Computed values

orthorhombic europium manganite
functional: vdW-DF2
spin moment of Eu: 6.28 μB
spin moment of Mn: 2.87 μB

ruthenium dioxide (RuO2) in Pa-3
functional: BEEF-vdW
bulk modulus: 263 GPa
experimental value: bulk modulus 399 GPa (cubic Pa-3)

rock salt rubidium iodide
functional: HSE06
Debye temperature: 109 K
experimental value: Debye temperature 100.8 K (rock salt, from elastic constants)

cadmium chloride (CdCl2) in R-3m
functional: r2SCAN0
highest phonon at Γ with LO-TO splitting: 239 cm⁻¹